formula, space group, case, method, theoretical band gap [eV]
Al1 Ir1 Mo1, -, "(001)-oriented slab, about 11 Å thick ({10-10} on the underlying hexagonal axes), with Ru for the outermost Al", rev-vdW-DF2, 0.00
Al3 Ga2 O8, "C2/m, no. 12", "(100)-oriented surface, 4.5 Å film", DFT-LDA, 0.00
Ba1 Ga1 Pd1 Sr1, "R3m, no. 160", -, rev-vdW-DF2, 0.00
SrZnSb2, Pnma, "(010) surface, 10.9 Å film", r2SCAN meta-GGA, 0.00
Sc1 Se2, "C2/m, no. 12", -, HSE06 hybrid DFT, 0.91
ZnPbSi, F-43m, -, HSE06 hybrid DFT, 0.00
Ge1 O6 Sr1 Te1, "P312, no. 149", "(11-20)-oriented surface, 10.2 Å film", HSE06 hybrid DFT, 3.66
tetragonal sodium thioantimonate, -, "(100)-oriented surface, 10.6 Å film", DFT (PBEsol), 2.03
baryte (barium sulfate), -, "(100)-oriented surface, 4.4 Å film", r2SCAN meta-GGA, 5.86
FePd2Cu, -, "(100) film, about 8 Å thick ({110} on the underlying tetragonal axes), with Zn for the outermost Cu", HISS, 0.00
BaCa, P4/nmm, "(110) surface, 9.9 Å film", HSE06 hybrid DFT, 0.00
As1 O3 Sr1, "C2/m, no. 12", -, HSE12s, 1.54
Lu1 Mo1 N3, "R3c, no. 161", -, DSH, 2.24
Al1 B1 Mn1, "C2/m, no. 12", "(010)-oriented surface, 7.3 Å film", DFT (PBEsol), 0.00
Nb2 Ru3 Ti1, "P-3m1, no. 164", "(11-20)-oriented surface, 6.6 Å film", HSE06 hybrid DFT, 0.00
RuCoNiAl, I-4m2, "(100) surface, 3.6 Å film", PBEsol+DMFT, 0.00